Within r2SCAN, the (11-20) face of ZrTiNb2N4 (P3m1, No. 156) (6.0 Å thin film) is found to have a surface formation energy of 2.58 J/m².